* Zr<sub>2</sub>CN (space group R-3m, No. 166), Hf-for-Zr substitution (Hf<sub>Zr</sub>), 25% Hf: r2SCAN+rVV10 N(E) within ~0.4 eV of E<sub>F</sub> 0.233 states/eV per atom
* ordered Ba<sub>0.5</sub>Sr<sub>0.5</sub>NbO<sub>3</sub> (space group P4/mmm, No. 123), neutral O vacancy (V<sub>O</sub>) (site 3 of 3), 30-atom cell: DFT-PBE N(E) within ~0.4 eV of E<sub>F</sub> 0.282 states/eV per atom
* filled skutterudite LaFe<sub>4</sub>P<sub>12</sub>: DFT (LDA) N(E) within ~0.4 eV of E<sub>F</sub> 0.291 states/eV per atom
* fluorite-type TiH<sub>2</sub>, neutral H vacancy (V<sub>H</sub>), 48-atom cell: DFT (LDA) N(E) within ~0.4 eV of E<sub>F</sub> 0.488 states/eV per atom
* PbSiGe2 (space group P-4m2), Ga substituting for Pb, 25% Ga: r2SCAN+rVV10 N(E) within ~0.4 eV of E<sub>F</sub> 0.197 states/eV per atom
* SrCuP (space group P6<sub>3</sub>/mmc, No. 194), neutral Cu vacancy (V<sub>Cu</sub>), 24-atom cell: DFT-PBEsol N(E) within ~0.4 eV of E<sub>F</sub> 0.183 states/eV per atom
* nickeline (NiAs) (space group P6<sub>3</sub>/mmc, No. 194): vdW-DF-cx N(E) within ~0.4 eV of E<sub>F</sub> 0.609 states/eV per atom
* WReO<sub>6</sub> (space group Fm-3m, No. 225), Nb-for-W substitution (Nb<sub>W</sub>), 1 in 4: DFT (r2SCAN) (remark: doubtful) N(E) within ~0.4 eV of E<sub>F</sub> 0.137 states/eV per atom
* MgCu<sub>5</sub>S<sub>6</sub> (space group Cm, No. 8), Al-for-Cu substitution (Al<sub>Cu</sub>) (site 1 of 5), 20% Al: DFT-PBE N(E) within ~0.4 eV of E<sub>F</sub> 0.623 states/eV per atom
* Ge<sub>3</sub>C (space group Cm, No. 8), Sb-for-Ge substitution (Sb<sub>Ge</sub>) (site 1 of 12), 1 in 36: DFT (LDA) N(E) within ~0.4 eV of E<sub>F</sub> 0.137 states/eV per atom
* SrPtGe<sub>3</sub> (space group I4mm, No. 107), Ca-for-Sr substitution (Ca<sub>Sr</sub>), 11.1% Ca: DFT (r2SCAN) N(E) within ~0.4 eV of E<sub>F</sub> 0.303 states/eV per atom
* SrCu2Ga (space group R-3m), Cd substituting for Ga, 12.5% Cd: DFT (LDA) N(E) within ~0.4 eV of E<sub>F</sub> 0.441 states/eV per atom